DFT-PBEsol predicts that interstitial F at the Al-terminated θ-CuAl2(001)/Ta-terminated WC-type TaN(0001) coincidence interface (one solute atom per 1.08 nm², matched at 3:15 surface cells, rotated by 15°, TaN strained by 0.1% and -3.7%) (remark: not checked against measurements; an idealized interface, with no sites tried inside the TaN) has a segregation energy from an interstitial site in bulk CuAl2 (negative if bound) (most stable site) of -0.64 eV.